{"formula": "theta-Al2O3", "case": "defect pair of a fluorine atom occupying an oxygen lattice site and a magnesium atom occupying an aluminum lattice site (F(O)–Mg(Al)), charge +1, spin 1/2, on the O site with 3 Al at a mean 1.83 Å and the Al site with 6 O at a mean 1.93 Å, about C1 symmetry, nucleus: O with 2 Al at 1.73 Å and 1 Mg at 1.93 Å, 2.82 Å from the atom with the most spin", "xc": "HSE06", "remark": "HSE06, which gave the structure, may spread the hole too far", "¹⁷O isotropic hyperfine coupling constant [MHz]": -4.59, "¹⁷O anisotropic HFCC A_aniso (A∥ = A_iso + 2A_aniso) [MHz]": -5.23, "electric quadrupole interaction constant eQV_zz/h of O-17 [MHz]": 3.18, "nuclear quadrupole coupling asymmetry η": 0.24, "spin density integrated over the atom's Voronoi cell [electrons]": 0.028, "PAW-sphere s spin population of the atom [electrons]": 0.001}
{"formula": "monoclinic HfO2", "sg": "P21/c", "case": "Nb on Hf's site next to Si on Hf's site, charge -2, spin 1/2, about C1 symmetry, nucleus: O with 1 Si at 1.65 Å, 1 Hf at 2.11 Å and 1 Nb at 2.16 Å, 2.16 Å from the atom with the most spin", "xc": "HSE06", "remark": "may be spin-contaminated", "¹⁷O isotropic hyperfine coupling constant [MHz]": 55.8, "¹⁷O anisotropic HFCC A_aniso (A∥ = A_iso + 2A_aniso) [MHz]": 11.1, "electric quadrupole interaction constant eQV_zz/h of O-17 [MHz]": -3.28, "nuclear quadrupole coupling asymmetry η": 0.75, "spin density integrated over the atom's Voronoi cell [electrons]": 0.015, "PAW-sphere s spin population of the atom [electrons]": -0.006}
{"formula": "m-ZrO2", "case": "defect pair of a gallium atom occupying a zirconium lattice site and a nitrogen atom occupying an oxygen lattice site (Ga(Zr)–N(O)), charge +1, spin 1/2, on the O site with 3 Zr at a mean 2.09 Å, about C1 symmetry, nucleus: O with 3 Zr at 2.03 to 2.19 Å, 2.84 Å from the atom with the most spin", "xc": "PBEsol on HSE06 geometries", "remark": "this charge is never the stable one", "¹⁷O isotropic hyperfine coupling constant [MHz]": -5.93, "¹⁷O anisotropic HFCC A_aniso (A∥ = A_iso + 2A_aniso) [MHz]": -4.13, "electric quadrupole interaction constant eQV_zz/h of O-17 [MHz]": 0.59, "spin density integrated over the atom's Voronoi cell [electrons]": 0.026}
{"formula": "α-quartz SiO2", "case": "defect pair of a phosphorus atom occupying a silicon lattice site and a sulfur atom occupying an oxygen lattice site (P(Si)–S(O)), charge 0, spin 1/2, about C1 symmetry, nucleus: O with 1 P at 1.59 Å and 1 Si at 1.64 Å, 1.59 Å from the atom with the most spin", "xc": "r2SCAN on HSE06 geometries", "remark": "this charge is never the stable one; in a test radical the isotropic part was over 25% off the all-electron value", "¹⁷O isotropic hyperfine coupling constant [MHz]": -12.3, "¹⁷O anisotropic HFCC A_aniso (A∥ = A_iso + 2A_aniso) [MHz]": -2.78}